DFT results

compound  space group  theory  net magnetization [Bohr magnetons per atom]
Cu3BiPbO4  P2/c, No. 13  HSE  0.00
Hf2GeTe2  P-3c1, No. 165  r2SCAN+D4  0.00